Simulation summary

With r2SCAN, we obtain for the (N_Ge + N_Ge) complex in diamond-cubic germanium (at the measured lattice, charge 0, D3d symmetry, atom: one of the defect's two N, with 3 Ge as neighbours) (remark: a nearby empty level may soften the modes too much; the cell may be too small) a single-atom (Einstein) wavenumber (stiffest axis, with all other atoms held) of 543 cm-1, a single-atom (Einstein) wavenumber (middle axis, with all other atoms held) of 541 cm-1 and a single-atom (Einstein) wavenumber (softest axis, with all other atoms held) of 251 cm-1.

Calculations on the (V_O + H_i) complex in antiferrodistortive strontium titanium trioxide (charge +1, Cs but nearly C2v symmetry, atom: the defect's H, with 2 Ti and 2 Sr as neighbours) with r2SCAN (remark: the perfect host has unstable modes in r2SCAN; the H fills the vacancy) yield a single-atom (Einstein) wavenumber (stiffest axis, with all other atoms held) of 1242 cm-1, a single-atom (Einstein) wavenumber (middle axis, with all other atoms held) of 851 cm-1 and a single-atom (Einstein) wavenumber (softest axis, with all other atoms held) of 845 cm-1.

With HSE06 at r2SCAN's lattice, we obtain for an Al_Sc center in cubic scandium sesquioxide in Ia-3 (charge -1, C1 but nearly S6 symmetry, atom: the defect's Al, with 6 O as neighbours) a single-atom (Einstein) wavenumber (stiffest axis, with all other atoms held) of 412 cm-1.

With r2SCAN, we obtain for Ge on Zr's site next to Si on Zr's site in monoclinic ZrO2 in P21/c (charge +1, C1 symmetry, atom: the defect's Si, with 4 O as neighbours) a single-atom (Einstein) wavenumber (stiffest axis, with all other atoms held) of 655 cm-1, a single-atom (Einstein) wavenumber (middle axis, with all other atoms held) of 602 cm-1 and a single-atom (Einstein) wavenumber (softest axis, with all other atoms held) of 525 cm-1.

Calculations on the (C_O + C_O) complex in α-aluminum(III) oxide in R-3c (charge 0, C1 symmetry, atom: one of the defect's two C, with 1 C and 3 Al as neighbours) with r2SCAN yield a single-atom (Einstein) wavenumber (stiffest axis, with all other atoms held) of 888 cm-1, a single-atom (Einstein) wavenumber (middle axis, with all other atoms held) of 699 cm-1 and a single-atom (Einstein) wavenumber (softest axis, with all other atoms held) of 625 cm-1.

Calculations on the (Si_Hf + V_O) complex in hafnon (hafnium(IV) silicate) (charge -2, C1 symmetry, atom: the defect's Si, with 3 O as neighbours) with HSE06 at r2SCAN's lattice yield a single-atom (Einstein) wavenumber (stiffest axis, with all other atoms held) of 333 cm-1.

Calculations on the (N_P + O_P) complex in zinc-blende gallium monophosphide in F-43m (charge +1, Cs symmetry, atom: the defect's O, with 3 Ga as neighbours) with r2SCAN yield a single-atom (Einstein) wavenumber (stiffest axis, with all other atoms held) of 406 cm-1, a single-atom (Einstein) wavenumber (middle axis, with all other atoms held) of 400 cm-1 and a single-atom (Einstein) wavenumber (softest axis, with all other atoms held) of 261 cm-1.

Calculations on the (S_O + Sr_Hf) complex in monoclinic hafnium(IV) oxide in P21/c (charge +2, at a 3-fold site of O, C1 symmetry, atom: the defect's S, with 2 O, 4 Hf and 1 Sr as neighbours) with r2SCAN yield a single-atom (Einstein) wavenumber (stiffest axis, with all other atoms held) of 551 cm-1, a single-atom (Einstein) wavenumber (middle axis, with all other atoms held) of 459 cm-1 and a single-atom (Einstein) wavenumber (softest axis, with all other atoms held) of 405 cm-1.

With PBEsol at r2SCAN's lattice, we obtain for the (Si_Al + Ti_Al) complex in wurtzite aluminium nitride (charge +1, C1 symmetry, atom: the defect's Si, with 4 N as neighbours) a single-atom (Einstein) wavenumber (stiffest axis, with all other atoms held) of 562 cm-1.

Calculations on the (P_N + F_i) complex in wurtzite gallium mononitride (charge -1, Cs symmetry, atom: the defect's F, with 3 Ga, 3 N and 1 P as neighbours) with r2SCAN (remark: the structure may be metastable in r2SCAN) yield a single-atom (Einstein) wavenumber (stiffest axis, with all other atoms held) of 493 cm-1, a single-atom (Einstein) wavenumber (middle axis, with all other atoms held) of 463 cm-1 and a single-atom (Einstein) wavenumber (softest axis, with all other atoms held) of 379 cm-1.

With r2SCAN, we obtain for the (N_Se + O_Se) complex in 2H-tungsten(IV) selenide in P63/mmc (2H polytype, at the measured lattice, charge -1, C3v symmetry, atom: the defect's N, with 3 W and 1 O as neighbours) a single-atom (Einstein) wavenumber (stiffest axis, with all other atoms held) of 631 cm-1, a single-atom (Einstein) wavenumber (middle axis, with all other atoms held) of 547 cm-1 and a single-atom (Einstein) wavenumber (softest axis, with all other atoms held) of 544 cm-1.

Calculations on the (Mg_Si + Sc_Si) complex in 4H-carborundum (4H polytype, charge -1, Cs symmetry, atom: the defect's Mg, with 4 C as neighbours) with r2SCAN (remark: the ground state's spin is unsure) yield a single-atom (Einstein) wavenumber (stiffest axis, with all other atoms held) of 419 cm-1, a single-atom (Einstein) wavenumber (middle axis, with all other atoms held) of 380 cm-1 and a single-atom (Einstein) wavenumber (softest axis, with all other atoms held) of 354 cm-1.

Calculations on the (F_S + H_i) complex in 2H-moly disulfide (2H polytype, at the measured lattice, charge -1, Cs symmetry, atom: the defect's H, with 2 Mo and 1 F as neighbours) with r2SCAN yield a single-atom (Einstein) wavenumber (stiffest axis, with all other atoms held) of 1227 cm-1, a single-atom (Einstein) wavenumber (middle axis, with all other atoms held) of 1108 cm-1 and a single-atom (Einstein) wavenumber (softest axis, with all other atoms held) of 861 cm-1.

With r2SCAN, we obtain for N on O's site next to N on O's site in rutile GeO2 in P42/mnm (charge -1, C1 symmetry, atom: the defect's N with the longer distance to its nearest Ge, with 3 Ge as neighbours) a single-atom (Einstein) wavenumber (stiffest axis, with all other atoms held) of 829 cm-1, a single-atom (Einstein) wavenumber (middle axis, with all other atoms held) of 682 cm-1 and a single-atom (Einstein) wavenumber (softest axis, with all other atoms held) of 410 cm-1.

Calculations on a N_S center in tungstenite (tungsten(IV) sulfide) in P63/mmc (2H polytype, at the measured lattice, charge -1, C3v symmetry, atom: the defect's N, with 3 W as neighbours) with r2SCAN yield a single-atom (Einstein) wavenumber (stiffest axis, with all other atoms held) of 581 cm-1, a single-atom (Einstein) wavenumber (middle axis, with all other atoms held) of 578 cm-1 and a single-atom (Einstein) wavenumber (softest axis, with all other atoms held) of 572 cm-1.

With r2SCAN, we obtain for Ga on Mg's site next to interstitial H in MgO in Fm-3m (charge -2, C3v symmetry, atom: the defect's H, with 1 Ga, 3 Mg and 1 O as neighbours) a single-atom (Einstein) wavenumber (stiffest axis, with all other atoms held) of 1742 cm-1, a single-atom (Einstein) wavenumber (middle axis, with all other atoms held) of 1617 cm-1 and a single-atom (Einstein) wavenumber (softest axis, with all other atoms held) of 1611 cm-1.